First-principles data

formula; space group; case; functional; transverse strain ε_[11̄0] under an applied tensile strain of 1% [%]; transverse strain ε_[11̄0] under an applied tensile strain of 2.5% [%]; transverse strain ε_[11̄0] under an applied tensile strain of 5% [%]; transverse strain ε_[11̄0] under an applied tensile strain of 7.5% [%]; transverse strain ε_[11̄0] under an applied tensile strain of 10% [%]; transverse strain ε_[11̄0] under an applied tensile strain of 12.5% [%]
germanium; Fd3̄m; ordered Mg-for-Ge substitution (1 per 16 Ge sites), neutral Ge15Mg cell of symmetry F-43m, in tension along [111], other stresses relaxed; DFT-r2SCAN; -0.2; -0.7; -1.3; -1.8; -2.1; -2.4